First-principles data

Crystal & Space group & Theory & Density [g/cm³] & Mean distance to the nearest neighbour [Å] & Lattice constant a [Å] & Mean distance from the Sn site to its 6 nearest neighbours [Å] & measured \\
\hline
rock-salt SnTe & Fm-3m & r2SCAN & 6.327 & 3.185 & 6.371 & 3.185 & density = 6.5 g/cm³ (cubic, 298 K), a = 6.313 Å (fcc, 298 K) \\